First-principles data

Ti_Si at the (114)[1-10] symmetric tilt grain boundary in C11b MoSi2, substituting for Si 3.0 Å from the boundary plane, one solute atom per 0.81 nm²; r²SCAN (remark: not checked against measurements); energy change on moving the solute from a substitutional site in bulk MoSi2 to the segregation site: -0.26 eV